Simulation summary

At the r2SCAN+rVV10 level, a (011) slab of In3SbSe6 (P-1) shows a specific surface energy of 0.31 J m-2. According to r2SCAN+rVV10, a (213) slab of AgCuZnGeTe4 (I-4) has a specific surface energy of 0.49 J m-2. According to r2SCAN meta-GGA, a (010) slab of CaGa2O4 (calcium gallate) (Pna21) has a specific surface energy of 1.10 J m-2. At the r2SCAN meta-GGA level, a (113) slab of intermetallic Mn3Co3Ga2 (P-4m2) shows a specific surface energy of 2.07 J m-2. At the r2SCAN+rVV10 level, a (010) slab of niobium selenide (NbSe5) (C2/m) shows a specific surface energy of 0.18 J m-2. At the r2SCAN meta-GGA level, a (100) slab of intermetallic Sc8RuAg2 (C2/m) shows a specific surface energy of 1.40 J m-2. At the r2SCAN meta-GGA level, a (110) slab of scandium zirconium nitride (ScZr4N4) (I4/m) shows a specific surface energy of 2.07 J m-2. At the r2SCAN meta-GGA level, a (111) slab of Cu2MgSiSeS3 (Cm) shows a specific surface energy of 0.56 J m-2.